Simulation summary

Calculations on Hf2ZrO [C2] with DFT-PBEsol yield a density of states within about 0.4 eV of the Fermi level of 0.602 states/eV per atom and an energy of mixing from Zr3O and Hf3O in the P6322 structure of 1.382 meV/atom. Calculations on Fe2Pt2Ni5 (001) [C2/m] (film thickness 12.5 Å) with DFT-r2SCAN yield a magnetic moment of 1.2 μB/atom. With PET-OMat-S (machine-learned potential), we obtain for Zr substituting for Nb (3-fold site) in Nb3GaC2 [P63/mmc] (1 in 24) a substitution energy of -0.6 eV. With DFT-PBEsol, we obtain for Mo substituting for Ti (MoTi) in A15 Ti3Pt (1-in-24 replacement) a substitution energy of 0.1 eV.